Simulation summary

GGA-PBEsol run on AlPd2 [Pnma, #62] finished: density of electronic states g(E) within roughly 0.4 eV on either side of the Fermi level = 0.367 states/eV per atom
PET-MAD-S 1.6 (machine-learned potential) run on Cr2Mo3N5 [P-6m2, #187], neutral interstitial C atom (C_i), 40-atom cell, μ_i = μ_i(pure element) finished: E_f = 3.50 eV
HSE03 run on Rh3Cr [P-6m2, #187], (11-20) surface plane, 8.0 Å thick layer finished: theoretical band gap = 0.00 eV
HSE run on VMoO5 [Cm], (010) surface, 5.6 Å film finished: density of electronic states g(E) within roughly 0.2 eV on either side of the Fermi level = 0.170 states/eV per atom
GGA-PBEsol run on Ag4Rb2S3 [C2/m, #12], substitutional I impurity at the S site (IS) (site 3 of 3), 1 of 12 replaced finished: energy of substitution = 0.39 eV
GGA-PBEsol run on Zn2CdMgTe4 [P3m1, #156], (11-20) surface plane, 4.4 Å thick layer finished: ionization potential = 5.73 eV
HSEsol+SOC run on Ge2Si [Pmm2, #25], neutral Si on the Ge site (SiGe) (site 8 of 8), 48-site supercell finished: theoretical widest DOS gap near the Fermi level E_F = 0.745 eV, theoretical gap between the highest occupied and lowest unoccupied levels = 0.745 eV
HISS run on SnRuCa [P4/nmm, #129], (100) surface plane, 11.3 Å thick layer finished: work function = 3.60 eV
r²SCAN run on PdPt6V [P4/mmm, #123] finished: density of electronic states g(E) within roughly 0.4 eV on either side of the Fermi level = 0.994 states/eV per atom
GGA-PBEsol run on Fe5Ni3 [Cmmm, #65] finished: ΔH_f = 0.01 eV per atom
PET-OMat-S (machine-learned potential) run on In3MgCa4 [R-3m, #166], substitutional Ge impurity at the In site (GeIn) (14-fold site), 1 of 12 replaced finished: energy of substitution = -0.11 eV
r²SCAN+D3(BJ) run on Sn3HfS4Se4 [Cm, #8], 2D slab, 1 layer thick finished: theoretical smallest direct gap = 0.902 eV
r²SCAN run on EuAl3B4O12 [R32], N substituting for O (site 2 of 3), 1 in 24 (remark: doubtful: the reference from which the result counts may be unsound) finished: energy of substitution = 4.81 eV
r²SCAN+SOC run on WSi2C3 [Imm2, #44], (010) surface plane, 4.8 Å thick layer finished: density of electronic states g(E) within roughly 0.2 eV on either side of the Fermi level = 0.125 states/eV per atom
DD-RSH-CAM run on Nb2Mg2O7 [P-1, #2] finished: theoretical widest DOS gap near the Fermi level E_F = 6.803 eV, theoretical gap between the highest occupied and lowest unoccupied levels = 6.803 eV
HSE run on Na3GaI4 [I4/mmm], (100) surface, 9.6 Å film finished: theoretical smallest direct gap = 3.149 eV